r²SCAN+rVV10 predicts that P-6m2 InSe(0001) on I-42m Ag2BaGeS4(100) has a work of separation of 0.230 J/m², a shortest distance across of 3.39 Å and an interface dipole of -0.0833 eV.